| formula | space group | case | functional | E_form [eV] |
|---|---|---|---|---|
| titanium tin oxide (TiSn3O8) | #71 | neutral point defect V_Sn, 2b lattice site, (x, y, z) = (0, 0.5, 0.5), Sn-rich chemical potential limit | DFT (r2SCAN) | 11.05 |
| As4GeSnZn2 | #82 | neutral point defect V_Zn, 2a site (0, 0, 0), Zn-rich conditions | DFT (r2SCAN) | 2.27 |
| CSiV3 | #63 | neutral point defect Vac_Si, in the silicon-rich limit | DFT (r2SCAN) | 3.00 |
| barium zinc indium oxide (Ba3Zn5In2O11) | #216 | neutral point defect V_Ba, in the barium-rich limit | DFT (r2SCAN) | 7.82 |
| zirconium sulfide (ZrS3) | #11 | neutral point defect V_S, lattice site 2e, (x, y, z) = (0.03, 0.25, 0.83), at the S-rich chemical potential | r2SCAN+rVV10 | 0.68 |
| chalcopyrite CaGeN2 | - | neutral point defect V_N, in the nitrogen-rich limit | DFT (r2SCAN) | 2.89 |
| LaTa3O9 | Pnma | neutral La vacancy, La-rich | DFT (r2SCAN) | 13.76 |
| Ti-Pt compound TiPt8 | #139 | neutral point defect V_Ti, in the titanium-rich limit | DFT (r2SCAN) | 4.88 |
| Y-Pt-In-Sn compound Y3PtIn3Sn2 | #189 | neutral point defect V_In, in the indium-rich limit | DFT (r2SCAN) | 0.56 |
| Ca2Ge | Pnma | neutral Ca vacancy, site 4c at 0.15 0.25 0.58, Ca-rich | DFT (r2SCAN) | 2.31 |
| potassium sodium aluminum phosphide (K2NaAlP2) | #72 | neutral point defect V_P, in the phosphorus-rich limit | r2SCAN+rVV10 | 3.71 |
| ordered Ga0.75Al0.25P | #121 | neutral point defect V_Ga, 4d site (0, 0.5, 0.25), under Ga-rich conditions | DFT (r2SCAN) | 4.84 |